At the r2SCAN+rVV10 level, Ta2NbBr2Cl5 [C2/m] shows a net magnetic moment of 0.0 μB per atom.

According to r2SCAN, ThAsN [P4/nmm] has a net magnetic moment of 0.0 μB per atom.

According to r2SCAN, Au2CdSn7 intermetallic [R3m] has a net magnetic moment of 0.0 μB per atom.

According to r2SCAN+rVV10, BaSr2(PO4)2 [R-3m] has a net magnetic moment of 0.0 μB per atom.

At the r2SCAN level, GdLuS3 (gadolinium lutetium sulfide) [Pnma] (remark: the magnetic order is undecided) shows a net magnetic moment of 0.0 μB per atom.

At the r2SCAN level, Mo2Mn4AlSi (molybdenum manganese aluminum silicide) [R-3m] (remark: the magnetic order is undecided) shows a net magnetic moment of 1.3 μB per atom.

At the r2SCAN+U level, LiBaMnO3 [Cmcm] shows a net magnetic moment of 0.0 μB per atom.

At the PBE level, VCrB (vanadium chromium boride) [Cmcm] shows a net magnetic moment of 0.0 μB per atom.

At the r2SCAN level, Re3Al intermetallic [Fm-3m] shows a net magnetic moment of 0.0 μB per atom.

According to r2SCAN, KSmSn intermetallic [P4/nmm] (remark: 4f moments left out) has a net magnetic moment of 0.0 μB per atom.

At the PBE level, B2 ScRu [Pm-3m] shows a net magnetic moment of 0.0 μB per atom.

According to PBE, EuAsCl [Pnma] has a net magnetic moment of 0.0 μB per atom.

According to rev-vdW-DF2, AsHBr2 [Cmc21] has a net magnetic moment of 0.0 μB per atom.

According to r2SCAN, Na3Zr2Sn2N5 (sodium zirconium tin nitride) [R3m] has a net magnetic moment of 0.0 μB per atom.

At the HSE06 level, BaS2O7 [Imm2] shows a net magnetic moment of 0.0 μB per atom.

According to r2SCAN, CsBeAlF6 (cesium beryllium aluminum fluoride) [P21/m] has a net magnetic moment of 0.0 μB per atom.